Hf2N2O (C2/c), (001) surface plane, 9.6-Å-thick slab
functional: r2SCAN
surface energy γ: 2.38 J/m^2

wurtzite BAs (P6_3mc), P(As) center, substituted fraction x = 1/18
functional: PBE
calculated maximum bandgap in the neighbourhood of the Fermi energy: 1.133 eV
calculated gap between the highest occupied and lowest unoccupied levels: 1.133 eV
expt.: undoped BAs (zincblende, F-43m): band gap = 1.82 eV

Au3AgIn (P3m1), neutral Ag vacancy, 30-atom cell, from the pure elements
functional: PBE
remark: doubtful: it includes the strain energy of another functional's geometry
formation enthalpy: 0.38 eV

WNbSe2Te2 (P3m1), In(W) center, substituted fraction x = 1/4
functional: rev-vdW-DF2
substitution energy E_sub: 2.60 eV

Ta2W2S3Te3Se2 (P3m1)
functional: optB88-vdW
density of states within about 0.4 eV of the Fermi energy: 0.498 states/eV per atom

Cd3MgSe2Te2 (P3m1), (11-20) surface plane, 9.0-Å-thick slab
functional: PBE
calculated lowest direct bandgap: 1.617 eV

In2GaAlN4 (P3m1), neutral Al-on-Ga antisite, 32-atom cell
functional: r2SCAN
calculated maximum bandgap in the neighbourhood of the Fermi energy: 1.099 eV
calculated gap between the highest occupied and lowest unoccupied levels: 1.099 eV

AlCu2Co2 (Imm2), (110) surface plane, 6.2-Å-thick slab
functional: rVV10
remark: doubtful: it includes the strain energy of another functional's geometry
surface energy γ: 1.63 J/m^2

Zn2Cd2S3Se (Pm), neutral V(S) center (site 1 of 3), 32-atom supercell, elemental reference states
functional: PBEsol
formation enthalpy: 2.09 eV

CoNiSi4 (R-3m), In substituting for Si (10-fold site), 1 in 16
functional: PBE
remark: doubtful: it includes the strain energy of another functional's geometry
substitution energy E_sub: 1.86 eV

RuRe (R-3m), (10-10) surface plane, 3.9-Å-thick slab
functional: vdW-DF-C09
density of states within about 0.2 eV of the Fermi energy: 1.322 states/eV per atom

monoclinic InSe
functional: rev-vdW-DF2
volume per atom: 26.9 Å³ per atom